compound	case	functional	remark	result
hydroxylated monoclinic HfO₂(1̄11) surface with 2.3 terminal and 2.3 bridging OH groups per nm²	reaction HfCp(NMe2)3 → Hf(C5H5)(NMe2)2* + NMe2* (HfCp(NMe2)3 = (cyclopentadienyl)tris(dimethylamido)hafnium), 1.31 nm² cell	HSE06-D3(BJ)//r²SCAN+rVV10	not checked against measurements	ΔE, separated reactants → adsorbed products, annealed surface -2.60 eV
clean Ru(0001)	reaction Ru(tmm)(CO)3 → Ru(tmm)(CO)2* + CO* (Ru(tmm)(CO)3 = tricarbonyl(trimethylenemethane)ruthenium) at a full inhibitor layer of diethyl sulfide (bound by Et2S → C2H5S* + C2H5*; 2.5 per nm²), 1.57 nm² cell	optB88-vdW//r²SCAN+rVV10	not checked against measurements; the inhibitors move aside, over an unknown barrier	final-state energy with products adsorbed, relative to reactants at infinite separation -1.52 eV
a-SiO₂ slab with 4.1 surface OH per nm²	reaction [C8H17O3P]H* + MoCl5 → [C8H17O3P]MoCl4* + HCl at a full inhibitor layer of octylphosphonic acid (bound by OctPO3H2 + OH* → PC8H18O3* + H2O; 4.1 per nm²), less one molecule per cell,, 1.45 nm² cell	rev-vdW-DF2//r²SCAN+rVV10	not checked against measurements; a chelated product may be lower; one patch of a glass that a learned potential made; the reference layer relaxed to a lower form; the slab has a lower form	reaction energy between isolated reactants and isolated products 1.09 eV
clean TiN(100)	reaction C4H10O3P* + H2 → BuPO3H2 + H* at a full inhibitor layer of butylphosphonic acid (bound by BuPO3H2 → PC4H10O3* + ½ H2; 5.6 per nm²), 1.78 nm² cell	optB88-vdW//r²SCAN+rVV10	r2SCAN+rVV10 missed its lab check on layers' densities and losses	final-state energy with products adsorbed, relative to reactants at infinite separation 2.33 eV; reaction energy between isolated reactants and isolated products 4.04 eV; energy cost of desorbing the volatile by-product 1.70 eV
clean W(110)	reaction C6H18NSi2* → CH2* + C5H16NSi2* at a full inhibitor layer of hexamethyldisilazane (bound by SiMe3(NHSiMe3) → Si2C6H18N* + ½ H2; 2.0 per nm²), 1.48 nm² cell	rev-vdW-DF2//r²SCAN+rVV10	r2SCAN+rVV10 missed its lab check on layers' densities and losses; some of the layer's molecules broke further as it was packed; the products may lie far above their lowest places	reaction energy ΔE, products in the adsorbed state -0.14 eV